Calculated properties

- Ga4SiGeTe2 (I-4): DFT (LDA) (remark: doubtful) average electron effective mass 0.14 m_0
- AuNa3I2 (I4/mmm): HISS+SOC average electron effective mass 0.57 m_0
- Cd2BaC3N6 (C2/m): DFT (PBEsol) (remark: doubtful) average electron effective mass 0.71 m_0
- HgLiCl3 (C2/m): HSE06+D3(BJ) average electron effective mass 0.50 m_0
- Cu2B2STe3 (C2): WC average electron effective mass 0.38 m_0
- Ga2AlP2Sb (Cm): DFT (r2SCAN) average electron effective mass 0.26 m_0
- NbInMg2O6 (R3): HISS average electron effective mass 1.20 m_0
- ZnCd4S2Se3 (R3m): DFT (PBEsol) average electron effective mass 0.07 m_0
- PtLaSb (F-43m): TASK average electron effective mass 0.03 m_0
- Li2HfBr2I4 (C2/m): DFT (PBEsol) (remark: doubtful) average electron effective mass 1.02 m_0
- NbTl2CsTe4 (I-42m): DFT (r2SCAN) (remark: doubtful) average electron effective mass 1.03 m_0
- Al4P2BiSb (P-4m2): hybrid DFT (HSE06) average electron effective mass 0.25 m_0
- CaRb2Cl2Br2 (I4/mmm): LDA+U average electron effective mass 0.38 m_0
- Ge3Si7 (R3m): DFT (PBEsol) average electron effective mass 0.25 m_0
- Zn2KRbP2 (P-3m1): TASK average electron effective mass 0.50 m_0
- HgSbO2I (P21/m): AM05+U average electron effective mass 1.17 m_0